trigonal Ba2CaSn6 (#164) was studied in DFT (r2SCAN), where its unsigned quadrupole coupling constant (QCC) of Ca equals 1.54 MHz, its frequency of the uppermost Ca NQR line equals 0.330 MHz, its electric field gradient Vzz at Sn equals -14.1 ×10²¹ V/m² and its ηQ(Sn) equals 0.73.
Within DFT (r2SCAN), orthorhombic Gd2HfS5 (#62) is found to have an unsigned quadrupole coupling constant (QCC) of Hf of 939 MHz and a frequency of the uppermost Hf NQR line of 191 MHz.
Within r2SCAN+U+rVV10, rhombohedral Tl2NiMn2O6 (#148) is found to have an unsigned quadrupole coupling constant (QCC) of O of 2.85 MHz and a frequency of the uppermost O NQR line of 0.856 MHz.
rhombohedral Cs2KNpCl6 (#166) was studied in r2SCAN+U, where its unsigned quadrupole coupling constant (QCC) of K equals 0.359 MHz, its frequency of the uppermost K NQR line equals 0.180 MHz, its electric field gradient Vzz at Cl equals 1.73 ×10²¹ V/m², its ηQ(Cl) equals 0.06, its unsigned quadrupole coupling constant (QCC) of Cl equals 3.41 MHz and its frequency of the uppermost Cl NQR line equals 1.71 MHz.
Within DFT (r2SCAN), NbMnNiPt (Pmmm) is found to have an unsigned quadrupole coupling constant (QCC) of Mn of 12.3 MHz, a frequency of the uppermost Mn NQR line of 3.63 MHz, an electric field gradient Vzz at Ni of 1.11 ×10²¹ V/m², a ηQ(Ni) of 0.45, an unsigned quadrupole coupling constant (QCC) of Ni of 4.34 MHz and a frequency of the uppermost Ni NQR line of 2.24 MHz.
Within DFT (r2SCAN), orthorhombic MoNi2B4 (#71) is found to have an unsigned quadrupole coupling constant (QCC) of Ni of 20.3 MHz and a frequency of the uppermost Ni NQR line of 11.0 MHz.
SrGa2As2 (P63/mmc) was studied in DFT (r2SCAN), where its unsigned quadrupole coupling constant (QCC) of Ga equals 26.8 MHz, its frequency of the uppermost Ga NQR line equals 13.4 MHz, its electric field gradient Vzz at As equals -8.93 ×10²¹ V/m², its ηQ(As) equals 0.00, its unsigned quadrupole coupling constant (QCC) of As equals 67.2 MHz and its frequency of the uppermost As NQR line equals 33.6 MHz.
tetragonal CaPd2Zn2 (#139) was studied in DFT (r2SCAN), where its unsigned quadrupole coupling constant (QCC) of Pd equals 88.1 MHz, its frequency of the uppermost Pd NQR line equals 26.4 MHz, its electric field gradient Vzz at Zn equals 0.67 ×10²¹ V/m², its ηQ(Zn) equals 0.00, its unsigned quadrupole coupling constant (QCC) of Zn equals 1.96 MHz and its frequency of the uppermost Zn NQR line equals 0.589 MHz.
Within DFT (r2SCAN), tetragonal PaRuAsH (#129) is found to have an unsigned quadrupole coupling constant (QCC) of As of 15.5 MHz, a frequency of the uppermost As NQR line of 7.75 MHz, an electric field gradient Vzz at H of -0.07 ×10²¹ V/m², a ηQ(H) of 0.00, an unsigned quadrupole coupling constant (QCC) of H of 0.0050 MHz and a frequency of the uppermost H NQR line of 0.0038 MHz.
monoclinic CrVS3 (#11) was studied in DFT (r2SCAN), where its unsigned quadrupole coupling constant (QCC) of V equals 3.28 MHz and its frequency of the uppermost V NQR line equals 0.672 MHz.
Within DFT (r2SCAN), Mn2ZnN (Cmcm) is found to have an unsigned quadrupole coupling constant (QCC) of N of 0.366 MHz and a frequency of the uppermost N NQR line of 0.309 MHz.
orthorhombic Ba2BiAlTe5 (#36) was studied in r2SCAN+rVV10, where its unsigned quadrupole coupling constant (QCC) of Al equals 4.17 MHz and its frequency of the uppermost Al NQR line equals 1.22 MHz.